Calculated properties

crystal & system & functional & remark & magnitude of the vacuum-level offset between the two faces [eV] & change in ionization potential relative to the bare film (from the bulk VBM, averaged over both surfaces) [eV] \\
\hline
vacuum-separated ZrO$_2$ (010) slab containing 6 cation layers and constructed from the monoclinic structure (space group P21/c) & with 1 NH3 taken up on each face per 27 Å² cell & HSE06 on r2SCAN+rVV10 geometries & not checked against measurements; sensitive to the arrangement of H & 0.00 & -1.45 \\